1. TaZr2Ge2 (space group No. 127): DFT-PBEsol incompressibility 159 GPa
2. ordered SrNiSn0.5Si1.5 (space group No. 8): DFT-r2SCAN incompressibility 81 GPa